DFT results

| formula | space group | case | functional | result |
|---|---|---|---|---|
| CsB6S3 | R-3 | - | PBE | atomic volume 13.8 Å³/atom |
| Li1 Ni2 O4 Rh1 | Cmmm | - | r2SCAN+U | calculated density 6.53 g/cc; energy above the convex hull of competing phases 7 meV atom⁻¹ |
| Cr2 F1 O3 | Pmc2₁ | - | r2SCAN+U | formation enthalpy -2.32 eV per atom |
| Lu1 O4 Sb1 | P2/c | - | r2SCAN | bulk elastic modulus 137 GPa |
| rock-salt AgBr | Fm-3m | - | mBJ | calculated offset of the smallest direct gap above Eg from the modified Becke–Johnson (mBJ) potential 1.9 eV |
| GdBiThO2 | I4mm | - | r2SCAN | formation enthalpy -2.92 eV per atom |
| Ruddlesden–Popper La₄Co₃O₁₀ | P2₁/c | - | r2SCAN+U | formation enthalpy -2.76 eV per atom |
| F4 O4 Si3 | P2₁2₁2₁ | - | r2SCAN | atomic volume 14.8 Å³/atom |
| Li1 O6 Sb1 Sc2 | Pmn2₁ | - | PBEsol | total magnetic moment per atom 0.00 μB/atom |
| Ga3 Ta5 | I4/mcm | - | r2SCAN | calculated density 13.94 g/cc; energy above the convex hull of competing phases 14 meV atom⁻¹; cohesive energy 6.37 eV per atom; total density of states (TDOS) at EF 0.54 per eV per atom |
| Ba1 I4 Mg1 | I4̄ | - | r2SCAN+rVV10 | atomic volume 42.2 Å³/atom |
| MoReCl7 | C2/m | - | r2SCAN+rVV10 | max. atomic moment 1.64 μB; saturation magnetization 0.00 T; E(lowest non-FM order) − E(FM) -110 meV per magnetic atom |
| TiVRu2 | Fm-3m | - | PBEsol | calculated density 9.19 g/cc; total density of states (TDOS) at EF 0.93 per eV per atom |
| Al1 Na1 Sb2 Zn1 | I4̄m2 | - | HSEsol | formation enthalpy -0.24 eV per atom |
| Mg2 Na3 O6 Sb1 | C2/m | - | r2SCAN | formation enthalpy -2.25 eV per atom |
| Cs1 S2 Y1 | R3̄m | - | r2SCAN+rVV10 | calculated density 4.14 g/cc; cohesive energy 5.00 eV per atom |
| F6 Ge1 Rb2 | P3̄m1 | - | HSE06 | calculated lowest direct bandgap 8.55 eV; calculated density 4.01 g/cc; energy above the convex hull of competing phases 8 meV atom⁻¹ |
| NaLiS2O7 | P1 | - | GW (G0W0 from r2SCAN) | calculated energy gap 9.57 eV |
| Ba2 Cd1 P2 | Cmc2₁ | - | r2SCAN | atomic volume 30.8 Å³/atom |
| perovskite CdVO₃ | - | u: 7.0, double counting: following, kelvin: 600 | PBEsol+DMFT at 600 K with U = 7 eV | magnetic-ion contribution to the states at the poorer edge of the DMFT gap (0 if there is no gap or a wide band sets it) 0.0 % |
| As2 Cr1 O7 | P2₁/c | - | r2SCAN+U | theoretical specific capacity for lithium insertion 84 mAh/g; average Li intercalation voltage 4.58 V |
| RbKPd | F-43m | - | HSE06 | calculated lowest direct bandgap 1.11 eV |
| AgAuZn2 | Fm-3m | - | PBE | formation enthalpy -0.16 eV per atom |
| Nb1 O6 Sr2 Zr1 | P2₁/c | - | r2SCAN | formation enthalpy -3.31 eV per atom |